First-principles data

A Zn atom (bonded to 4 O at 1.89 to 2.15 Å) in amorphous InGaZnO4 (cooled at 270 K/ps) (defect-free, quenched sample 6) was studied in LAK on r2SCAN geometries (remark: such values missed their lab check; a learned potential made the glass), where its ⁶⁷Zn NQCC (C_Q) equals -29.8 MHz.